First-principles data

At the DFT-r2SCAN level, the (211) surface plane of ordered Sn0.25Ge0.25Si0.5 (I-42d) (remark: may be polar) shows a γ_surf of 1.17 J m⁻².
At the DFT-r2SCAN level, the (10-1) surface plane of AlGaAgKO4 (Pc) shows a γ_surf of 1.03 J m⁻².
According to DFT-r2SCAN, the (101) surface plane of In4GeS3 (I4/mmm) has a γ_surf of 0.46 J m⁻².
At the r2SCAN+rVV10 level, the (110) surface plane of NbRaO3 (Pm-3m) shows a γ_surf of 1.69 J m⁻².
At the r2SCAN+rVV10 level, the (010) surface plane of Mg3Te2Se (Cmc2_1) shows a γ_surf of 0.48 J m⁻².
According to DFT-r2SCAN, the (201) surface plane of ZnIr2Ni5 (P4/mmm) has a γ_surf of 1.94 J m⁻².
According to r2SCAN+rVV10, the (100) surface plane of Mg26CaO27 (Fm-3m) has a γ_surf of 1.18 J m⁻².
According to DFT-r2SCAN, the (102) surface plane of Rh2LaP2 (P4/nmm) has a γ_surf of 1.11 J m⁻².
At the DFT-r2SCAN level, the (001) surface plane of BiPt4Pd4S (I4/mmm) shows a γ_surf of 0.07 J m⁻².
According to DFT-r2SCAN, the (131) surface of LaPbGe (Cmcm) has a γ_surf of 0.65 J m⁻².
At the DFT-r2SCAN level, the (110) surface of Zn6SnO8 (Fm-3m) shows a γ_surf of 0.72 J m⁻².
At the DFT-r2SCAN level, the (001) surface plane of K3Zn2O2H2F5 (C2) shows a γ_surf of 0.27 J m⁻².
According to DFT-r2SCAN, the (101) surface plane of IrNiLaAs2 (P4/nmm) (spin-restricted) has a γ_surf of 0.95 J m⁻².
At the DFT-r2SCAN level, the (112) surface plane of MnHfSi (Pnma) shows a γ_surf of 2.08 J m⁻².
At the DFT-r2SCAN level, the (10-12) surface of ZrTiN2 (P63/mmc) shows a γ_surf of 1.87 J m⁻².
According to DFT-r2SCAN, the (101) surface plane of ordered In0.8Al0.2As (I-4m2) has a γ_surf of 0.71 J m⁻².